DFT results

Ru₂Al₃ [I4/mmm, tetragonal], vacancy-mediated Mo diffusion, substituting for Ru, as a complex with a vacant Ru site by r²SCAN -> transition-state molybdenum magnetic moment 0 Bohr magnetons, defect relaxation volume in the saddle-point configuration 8.8 Å^3, shortest Mo-Al interatomic distance at the saddle point 2.59 Å, shortest Mo-Ru interatomic distance at the saddle point 2.74 Å